First-principles data

We ran r2SCAN on VN in Fm-3m (under (111)[11-2] shear, all other stress components relaxed) (remark: in r2SCAN the structure is unstable, or nearly so, even before it's strained) and found that its true shear stress at a shear strain of 1.4% is 2.75 GPa, its true shear stress at a shear strain of 3.5% is 6.74 GPa, its true shear stress at a shear strain of 7% is 12.7 GPa, its true shear stress at a shear strain of 10.5% is 16.0 GPa, its true shear stress at a shear strain of 14% is 18.4 GPa and its true shear stress at a shear strain of 17.5% is 22.6 GPa.
We ran HSE06 on the Li_Ga-Fe_Ga associate in beta-Ga2O3 in C2/m (lowest-energy configuration for each charge state) (remark: the supercell may bias an open shell's anisotropy; not checked against measurements) and found that its ΔE^f (q = -2, E_F = E_v, hydrostatic, ΔV/V_0 = -1.5%) is 89 meV, its ΔE^f (q = -2, E_F = E_v, hydrostatic, ΔV/V_0 = +1.5%) is -100 meV, its E_form(ε_biax = -2%) − E_form(ε_biax = 0), (001) plane, q = -2, E_F = E_V is 112 meV, its E_form(ε_biax = +2%) − E_form(ε_biax = 0), (001) plane, q = -2, E_F = E_V is -399 meV, its strain-induced shift in formation energy for charge state q = -2 with E_F at the valence band maximum, uniaxial stress along [100], ε = -1% is 17 meV and its strain-induced shift in formation energy for charge state q = -2 with E_F at the valence band maximum, uniaxial stress along [100], ε = +1% is -25 meV.
When the reaction Y-O-H* + ZnEt2 → Y-O-ZnEt* + C2H6 (next cycle's ligand exchange; following O-H* + YCp3 → O-Y(C5H5)2* + CpH and then O-Y(C5H5)2* + H2O → O-Y(C5H5)(OH)* + CpH and then O-Y(C5H5)(OH)* + H2O → O-Y(OH)2* + CpH; the grafted Y is bonded to three O and one OH of the surface) on α-cristobalite SiO2(101) surface with 4.9 single silanol groups/nm² (simulation cell of area 1.63 nm²) is calculated with rev-vdW-DF2//r2SCAN+rVV10 (remark: not checked against measurements; a surface group had already gained or lost an atom, unlike in the equation; the reference surface relaxed to a lower form; the starting fragment isn't quite the equation's), the binding energy of the reactant to the surface (negative if bound) is -0.81 eV, the overall reaction energy ΔE (isolated reactants → isolated products) is -1.07 eV, the energy change on going from infinitely separated reactants to surface-bound products, before any desorb is -1.32 eV and the desorption energy E_des of the gaseous product is 0.25 eV.
When Sc adatom on a free-standing h-BN monolayer with a 21.8° 5-7 grain boundary with N-N bonds (adsorbed state reached from the upper face, periodic substrate layer of 96 atoms) is calculated with HSE06+rVV10 on r2SCAN+rVV10 geometries (remark: the cell has a second, opposite boundary), the E_HOMO vs. vacuum level on the side with the atom is -3.42 eV and the ε_LUMO relative to E_vac on the atom's side is -1.92 eV.
We ran RPBE on hcp Ru, (10-15)[1-210] symmetric tilt GB (loaded normal to the GB at 0 K, lateral dimensions fixed, 60-site bicrystal, minimum width 2.7 Å, GB spacing 12 Å, 450 eV cutoff, strain relative to the clean bicrystal length, tension positive) and found that its normal stress at 0% strain is -0.1 GPa, its normal stress at 3% strain is 11.5 GPa, its normal stress at 6% strain is 20.0 GPa and its normal stress at 9% strain is 24.9 GPa.
We ran LAK on r2SCAN geometries on a Zn atom (bonded to 4 O; 3.05 Å from the defect) at interstitial H (charge -1; as a hydroxyl; nearest metals Zn at 2.3 Å, Zn at 2.6 Å, In at 2.7 Å, In at 2.9 Å and In at 2.9 Å) in a-InGaZnO (In:Ga:Zn = 5:1:6) (remark: such values missed their lab check; a learned potential made the glass; it may ionize in a larger cell; metals trap two of the electrons, and in HSE06 such forms are almost never as stable as charge +1; includes a lasting rearrangement of the glass) and found that its electric quadrupole interaction constant C_Q(⁶⁷Zn) is 20.0 MHz.
When B on Si's site next to Mg on Si's site in 4H-SiC in P63mc (4H polytype, charge 0, spin 3/2, on the quasi-cubic site of Si and the quasi-cubic site of Si, about C1 symmetry, nucleus: C with 1 B at 1.77 Å and 3 Si at 1.89 to 1.90 Å, 2.62 Å from the atom with the most spin) is calculated with PBEsol on HSE06 geometries (remark: the ground state is unsure), the isotropic HFCC for ¹³C is 15.4 MHz, the ¹³C anisotropic hyperfine parameter b (A∥ = a + 2b) is 3.24 MHz and the spin-up minus spin-down electron count in the atom's Voronoi cell is 0.120 electrons.
We ran DD-PBE0 on HSE06 geometries on the Fe_i-Au_Si associate in diamond cubic Si in Fd-3m (charge 0, spin 3/2, about Cs symmetry, nucleus: Si with 4 Si at 2.34 to 2.40 Å and 1 Fe at 2.61 Å, 2.61 Å from the atom with the most spin) and found that its spin-up minus spin-down electron count in the atom's Voronoi cell is 0.041 electrons.